Compound; Symmetry; Case; Functional; Remark; Result
rutile tin dioxide; -; yttrium atom occupying a tin lattice site (Y(Sn)), charge 0, spin 1/2, about Cs symmetry, nucleus: O with 2 Sn at 2.14 to 2.15 Å and 1 Y at 2.38 Å, with the most spin; PBEsol on HSE06 geometries; -; "¹⁷O A_iso -15.4 MHz; axial component of the ¹⁷O hyperfine tensor, (A∥ − A_iso)/2 -59.9 MHz; CQ(¹⁷O) -3.46 MHz; net spin within the atom's Voronoi cell 0.420 electrons"
4H-silicon carbide; No. 186; defect pair of a vacant silicon site and a phosphorus atom occupying a silicon lattice site (Va(Si)–P(Si)), Si(h) and Si(k) sites, total magnetization 1 μ_B (q = -2) and 0 μ_B (q = -3); DD-r²SCAN; such values missed their lab check; "vertical emission energy for recombination of a conduction band electron with the defect in charge state -2 0.16 eV; vertical photoionisation energy for electron release from charge state -3 0.99 eV; vertical emission energy for radiative hole capture at charge state -3 2.52 eV; vertical optical ionization energy, hole to the valence band, initial charge state -2 3.34 eV"
near-interfacial V_O in an amorphous HfO2/In2O3 bilayer, both layers amorphous; -; 5.4 Å from interface 1 in a-HfO2, coordinated by 2 Hf; TASK; "one site in one model; one charge is only metastable; a nearby site is lower; a lower state of another sort isn't counted; not converged with the cell's size; a lower structure may be missing; the same calculation in HSE06 missed its lab check"; "+2/+1 trap level above the valence band edge of amorphous In2O3 3.36 eV; +2/0 trap level above the valence band edge of amorphous In2O3 3.15 eV"
a-Al2O3 (7.2 OH/nm²); -; C atom (bonded to H and 2 C) of intact adsorbed 2,2,6,6-tetramethyl-3,5-heptanedione (enol), adsorption density 0.45 nm⁻²; r²SCAN+rVV10; "one small patch, and a learned potential made the glass; the surface is metastable, as it has a lower form"; "bond length d(C-H) 1.08 Å; length of the shortest carbon–carbon bond 1.38 Å; length of the longest carbon–carbon bond 1.42 Å; vertical offset Δz from the highest non-H atom of the pre-adsorption surface 1.6 Å"
beta-Ga2O3; C2/m; In on Ga's site next to Mg on Ga's site, charge 0, spin 1/2, on the Ga site with 6 O at a mean 2.00 Å and the Ga site with 6 O at a mean 2.00 Å, about C1 symmetry, nucleus: O with 2 Ga at 1.91 to 2.09 Å and 1 Mg at 2.13 Å, with the most spin; HSE; -; PAW-sphere p spin population of the atom 0.694 electrons
amorphous In-Ga-Zn oxide (In:Ga:Zn = 5:1:3); -; O atom (bonded to 2 In and 1 Ga at 1.81 to 2.20 Å), defect-free, quenched sample 5; LAK on r²SCAN geometries; "such values missed their lab check; a learned potential made the glass"; C_Q (e²qQ/h) of ¹⁷O 5.01 MHz
a layer of atomic N on the Si-terminated IrSi(011) surface; -; axes b < a < c, 5.1 N atoms/nm²; rev-vdW-DF2; "this method missed its lab check on pure metals; the layer reconstructs the surface, and other reconstructions may be lower; metastable, as a structure with two adatoms bonded lies lower"; integral adsorption energy per N atom relative to gaseous NH3 − 3/2 H2, negative if exothermic 1.52 eV
F on O's site in amorphous In-Ga oxide (In:Ga = 1:1); -; mean over sites; HISS; "a learned potential made the glass; not checked against measurements; the sites that gave a value needn't be typical"; Fermi level, counted upwards from the conduction band minimum, at which the ion takes two electrons and parts into a neutral O vacancy and a distant ion (charge +1) 0.35 eV
c-indium oxide; -; selenium atom occupying an oxygen lattice site (Se(O)), charge +1, spin 1/2, about C1 symmetry, nucleus: O with 4 In at 2.17 to 2.26 Å, 3.31 Å from the atom with the most spin; HSE; this charge is never the stable one; "¹⁷O A_iso -16.1 MHz; axial component of the ¹⁷O hyperfine tensor, (A∥ − A_iso)/2 -6.01 MHz; CQ(¹⁷O) 2.28 MHz; nuclear quadrupole coupling asymmetry η 0.30; net spin within the atom's Voronoi cell 0.037 electrons; s-projected spin magnetization within the atom's PAW sphere 0.002 electrons"
elementary step HI* + Cl* ⟶ HCl* + I* on Cl-precovered Ir(111) at 7.8 Cl per nm²; -; A = 1.03 nm²; harmonic transition-state theory on rev-vdW-DF2; "this method missed its lab check on clean surfaces' barriers; the layer rearranges into a higher form than its reference, and a lower one may exist; the barrier may be too high, as the path starts above the reactants' lowest state; the search may have missed a lower arrangement of the layer"; "log10 of the forward rate constant in s⁻¹ at 200 °C, per site at unit coverages 2.5; log10 of the forward rate constant in s⁻¹ at 300 °C, per site at unit coverages 4.1; log10 of the forward rate constant in s⁻¹ at 400 °C, per site at unit coverages 5.3; base-10 logarithm of the per-site reverse rate constant in s⁻¹ at 300 °C and unit coverages -3.8"
hexagonal La2O3(0001) + 0.8 HBr/nm² (adsorbed on the bare surface); -; cell area 1.20 nm²; RPBE//r²SCAN+rVV10; -; ΔE_vac vs. the unmodified surface (referenced to the potential deep in the slab) 0.44 eV
SiClOC(CH3)(CHC(CH3)(O))* → SiOC(CH3)(CHC(CH3)(O))* + Cl* on Sc/Si-terminated ScSi(010) (axes c < a < b); -; -; r²SCAN+rVV10//rev-vdW-DF2; not checked against measurements; surface reaction energy ΔE, each adsorbate in its own cell -0.92 eV
bare Cu(111) slab; -; "surface Cu atom (bonded to 9 Cu, and to Cd of the adsorbate; level with the adsorbate-free surface's top heavy atom; one of 3 alike) beside reacted CdMe2 (split into CH3Cd (on Cu) and CH3 (on Cu)), adsorption density 1.14 nm⁻²"; r²SCAN+rVV10; other products may be lower; "length of the shortest copper–copper bond 2.49 Å; length of the longest copper–copper bond 2.54 Å; bond length between surface Cu and adsorbate Cd 2.67 Å"
ordered Hf0.5Zr0.5O2; No. 7; defect pair of a nitrogen atom occupying an oxygen lattice site and a gallium atom occupying a hafnium lattice site (N(O)–Ga(Hf)), polar orthorhombic phase, Hf and Zr in alternate (001) planes, charge -1, spin 1/2, on the O site with 2 Hf and 1 Zr at a mean 2.11 Å, about C1 symmetry, nucleus: O with 2 Zr at 2.05 to 2.15 Å and 1 Hf at 2.13 Å, 2.86 Å from the atom with the most spin; PBEsol on HSE06 geometries; this charge is never the stable one; "¹⁷O A_iso -7.76 MHz; axial component of the ¹⁷O hyperfine tensor, (A∥ − A_iso)/2 -4.28 MHz; CQ(¹⁷O) 1.62 MHz; net spin within the atom's Voronoi cell 0.026 electrons"
diamond cubic silicon; -; iridium substitutional (Ir(Si)), spin state with total moment 1 μB for defect charge 0 and 0 μB for defect charge -1; HISS; such barriers missed their lab check, and real ones can be far lower; "Marcus-theory energy barrier to electron capture, initial charge 0 0.02 eV; Marcus barrier height for hole trapping at the defect with charge -1 1.30 eV"
slab of Al0.25Ga0.75N with Si3N4-covered polar faces; -; "Ga atom (bonded to 3 N at 1.95 to 2.07 Å and 1 Si at 2.40 Å; 1.8 Å from the defect's centre; 0.6 Å into the Al0.25Ga0.75N from the interface at the metal face (0001) of Al0.25Ga0.75N) at an N vacancy (charge -1; 1.2 Å into the amorphous Si3N4 from the interface at the metal face (0001) of Al0.25Ga0.75N) in a stack"; r²SCAN ΔSCF on HSE06 geometries; "atoms' shifts narrowly missed their lab check; one small model of the interface"; Ga 2p XPS chemical shift relative to the average binding energy inside defect-free Al0.25Ga0.75N -0.71 eV